First-principles data

Crystal  Case  Theory  Remark  Result
β-Si3N4(0001) with 6.0 NH2 and 6.0 NH per nm²  etch step (*N)2SiF2 + HCOOH(g) → (*N)SiF2(OCHO) + *NH (HCOOH breaking the Si-N back bond; once the site has reacted with 1 HF; the site also has a dative bond to *NH2), 1.50 nm² cell  r2SCAN+rVV10  charges from the smooth valence density  total Bader charge of the atoms that came from the gas (at the transition state) -0.13 e
α-cristobalite SiO2(101) surface with 4.9 single silanols/nm²  etch step (*O)2GeF2 + HCl(g) → (*O)GeClF2 + *OH (HCl breaking the Ge-O back bond; once the site has reacted with 1 HF; Ge in place of the reacting Si atom), 1.63 nm² slab model  r2SCAN+rVV10  charges from the smooth valence density  total Bader charge of the atoms that came from the gas (with the products adsorbed) 0.21 e